## AuAg2 (space group #139)
LDA results
density of states within about 0.4 eV of the Fermi energy: 0.273 states/eV per atom

## (110)-oriented B1 NpTe surface, slab thickness = 6.5 Å
r²SCAN results
net magnetization: 2.42 μB per atom

## Zr2AgS4 (space group #227), S-site Se, 1/32 substitution
r²SCAN+D3(BJ)-ATM results
density of states within about 0.4 eV of the Fermi energy: 0.396 states/eV per atom

## Zr2PdAu3 (space group #99), Pd-site Ni, 1/4 substitution
r²SCAN+rVV10 results
substitution energy E_sub: 0.92 eV

## Zr4FeAg, (110) slab, ca. 9 Å thick, outermost zirconium exchanged for tantalum
PBEsol results
density of states within about 0.2 eV of the Fermi energy: 1.155 states/eV per atom

## WC-type TaN, N-site P, 1/18 substitution
MACE-MPA-0 (machine-learned potential) results
substitution energy E_sub: 2.95 eV

## WSeTe (space group #12), free-standing 2D crystal, 1-layer
HLE17 results
density of states within about 0.2 eV of the Fermi energy: 0.268 states/eV per atom

## two-layer pseudowollastonite (CaSiO3) (space group #15), Ca-site In (site 2 of 2), 1/6 substitution
AM05 results
total magnetization of the cell: 0.999 Bohr magnetons
largest single-site spin moment (m_max): 0.444 Bohr magnetons

## (100)-oriented BaCu2GaS4 surface (space group #121), slab thickness = 9.5 Å
PBEsol results
remark: doubtful: the cell's symmetry or starting geometry may have kept it from a lower structure
workfunction: 5.28 eV

## CdHgMg4S4Se2 (space group #6)
HSE06 results
remark: doubtful: it includes the strain energy of another functional's geometry
heat of formation: -1.17 eV/atom

## (100)-oriented YZnRhGe2 surface (space group #119), slab thickness = 4.0 Å
PBEsol results
specific surface energy: 1.39 J m⁻²

## ScAl4N5 (space group Immm)
PBEsol results
atomic volume: 8.9 Å³ per atom

## Si2Te, sheet
rVV10 results
calculated energy gap between occupied and unoccupied states: 0.050 eV

## GdCuO3 (space group #62)
r²SCAN results
remark: without LO-TO splitting
highest phonon wavenumber at q = 0 (without LO–TO splitting): 625 cm-1

## Hf2ScRh2In3 (space group Ama2)
PET-OMat-S (machine-learned potential) results
atomic volume: 20.0 Å³ per atom

## InAl5P6 (space group #21), neutral Cu interstitial, pure-element reservoirs, 24-atom supercell
r²SCAN results
E_f: 1.99 eV

## Pt6Ni5P (space group #71), Ni-site Pd (site 3 of 3), 10% Pd doping
r²SCAN results
density of states within about 0.4 eV of the Fermi energy: 0.816 states/eV per atom
spin polarisation of the electronic states near the Fermi level: -55.42 %
total magnetization of the cell: 10.72 Bohr magnetons
largest single-site spin moment (m_max): 1.095 Bohr magnetons

## Zn6STe5 (space group #6), neutral S antisite on the Te site (site 1 of 5), pure-element reservoirs, 24-atom supercell
MACE-MPA-0+D3(BJ) (machine-learned potential) results
E_f: -0.66 eV

## Ca2Ta2O7 (space group Fd-3m), Ni substituting for Ca, 1 in 8
PBEsol+U results
total magnetization of the cell: 2 Bohr magnetons
largest single-site spin moment (m_max): 1.793 Bohr magnetons

## KRbSn2S3 (space group #166)
LDA results
remark: doubtful: it includes the strain energy of another functional's geometry
heat of formation: -0.80 eV/atom

## SnSi11 (space group #21), neutral Sn antisite on the Si site (site 5 of 5), 24-atom host supercell
r²SCAN results
mean outward NN displacement Δr around the defect: 0.161 Å
maximum change in position of a host atom: 0.168 Å

## (010)-oriented CsBr3 surface (space group #62), slab thickness = 9.8 Å
PBEsol results
specific surface energy: 0.07 J m⁻²

## InAlPSb (space group R3m), Ge substituting for In (next to 4 Sb), 1 in 8
MS1 results
calculated energy gap between occupied and unoccupied states: 0.000 eV

## (010)-oriented In3Al2N3P2 surface (space group #8), slab thickness = 7.2 Å
HSEsol results
CBM depth below vacuum: 4.00 eV

## SrHgSn (space group #36), neutral missing Sr atom, 24-atom host supercell
PBEsol results
density of states within about 0.4 eV of the Fermi energy: 0.302 states/eV per atom

## HfMoSb (space group I4/mmm), neutral Mo-on-Hf antisite, 30-atom cell, from the pure elements
r²SCAN results
E_f: 2.16 eV

## TiAl (space group Pmma), Hf substituting for Ti (next to 6 Al and 6 Ti), 1 in 16
optB86b-vdW results
density of states within about 0.4 eV of the Fermi energy: 0.997 states/eV per atom

## (11-20)-oriented La2NiTiO6 surface (space group #148), slab thickness = 8.3 Å
r²SCAN results
remark: not the ground state
CBM depth below vacuum: 3.48 eV

## In2PBi (space group I-42d), (110) surface, 8.9 Å film
HISS+SOC results
ionization potential: 4.89 eV

## La2MnIr3Si4 (space group #115)
PBEsol+DMFT results
highest long-lived on-site d-electron moment in the paramagnetic (PM) phase: 2.913 Bohr magnetons
max. d-shell μ_inst: 3.224 Bohr magnetons

## TiNbWAl (space group P4mm)
PBEsol results
min. optical phonon freq. at Γ (imag. as negative): 154.8 cm-1

## NbS2H (space group R3m)
rev-vdW-DF2 results
atomic volume: 14.9 Å³ per atom